{"formula": "In-Ga-Zn oxide (amorphous, 5:1:6 metal atomic ratio)", "case": "O atom (bonded to 1 In and 3 Zn; to 2 In and 2 Zn without the defect; 2.75 Å from the defect) at interstitial H (charge -1; as a hydroxyl; nearest metals Zn at 2.2 Å, Zn at 2.4 Å, In at 2.5 Å, Zn at 2.7 Å and In at 2.7 Å)", "xc": "r2SCAN", "remark": "not checked against measurements; a learned potential made the glass; it may ionize in a larger cell; metals trap two of the electrons, and in HSE06 such forms are almost never as stable as charge +1; without the cell's charged background, about 0.2 eV higher per unit of positive charge; with the core hole its sign may differ", "ΔE_B(O 1s, initial state) with respect to the pristine-film O average [eV]": -0.06, "O 1s BE shift (initial state only, same atom, defective minus pristine) [eV]": 0.07}